Computed values

r2SCAN meta-GGA gives Ga3 Ni2 Sr1 in Cmcm a strontium electric field gradient (V_zz) of -4.99 ×10²¹ V/m², an EFG asymmetry parameter η at the Sr site of 0.25, a magnitude of e²qQ/h at the Sr site of 36.8 MHz, a Sr NQR frequency ν_NQR (highest line) of 6.10 MHz, a nickel electric field gradient (V_zz) of 1.80 ×10²¹ V/m² and an EFG asymmetry parameter η at the Ni site of 0.45.